We ran DFT (LDA) on ScSb₂Se₂S₂Br (space group C2/m, monoclinic) and found that its mean atomic volume is 23.3 Å3/atom. When Rb₃RhH₆ (space group Fm3̄m, cubic) (ε_[110] = -0.8%, uniaxial) is calculated with HISS+SOC, the computed direct gap E_g,dir is 5.171 eV.